According to r2SCAN+rVV10 with HSE06 band edges, VB(001)/AgLaOS(102) (remark: this method failed a lab check: a barrier's change between two metals on one substrate) has an electron barrier of 0.32 eV and a hole barrier of 2.07 eV. According to r2SCAN with HSE06 band edges, Ag3Sb on a Ge(100) substrate (remark: this method failed its lab check) has an electron barrier of 0.62 eV and a hole barrier of 0.03 eV. At the r2SCAN+rVV10 with HSE06 band edges level, the ThO2(111) (fluorite structure)–CuZn(110) interface shows an electron barrier of 2.75 eV. At the r2SCAN with HSE06 band edges level, RuB2 on a 3C-SiC(100) substrate (remark: this method failed its lab check) shows an electron barrier of 0.57 eV and a hole barrier of 1.65 eV. According to r2SCAN+rVV10 with HSE06 band edges, Ti3B4(001)/Ca2Ge(100) (remark: this method failed a lab check: a barrier's change between two metals on one substrate) has an electron barrier of 0.21 eV and a hole barrier of 0.48 eV. According to r2SCAN+rVV10 with HSE06 band edges, Mn2Au(001)/MgO(100) (remark: this method failed a lab check: a barrier's change between two metals on one substrate) has an electron barrier of 3.69 eV and a hole barrier of 3.00 eV. At the r2SCAN+rVV10 with HSE06 band edges level, monolayer HfS2 on HfSiS (remark: this method failed a lab check: a barrier's change between two contacts, against spectra) shows an electron barrier of 0.267 eV and a hole barrier of 1.786 eV. At the r2SCAN+rVV10 with HSE06 band edges level, Cu15Si4(110)/Li3Sb(110) (remark: this method failed a lab check: a barrier's change between two metals on one substrate) shows an electron barrier of 0.72 eV and a hole barrier of 0.31 eV. At the r2SCAN+rVV10 with HSE06 band edges level, R-3m PtCoO2(0001) on Fm-3m Mg2Sn(111) (remark: this method failed a lab check: a barrier's change between two metals on one substrate) shows an electron barrier of 0.04 eV and a hole barrier of 0.00 eV. At the r2SCAN+rVV10 with HSE06 band edges level, LaSn3(110)/trigonal SiO2(01-11) (remark: this method failed a lab check: a barrier's change between two metals on one substrate) shows an electron barrier of 2.70 eV and a hole barrier of 5.17 eV. At the r2SCAN+rVV10 with HSE06 band edges level, Pt(100)/PdS2(001) (remark: this method failed a lab check: a barrier's change between two metals on one substrate) shows an electron barrier of 0.33 eV and a hole barrier of 0.58 eV. At the r2SCAN with HSE06 band edges level, PdZn on an AlGaAs2(001) substrate (remark: this method failed its lab check) shows an electron barrier of 0.95 eV and a hole barrier of 0.79 eV.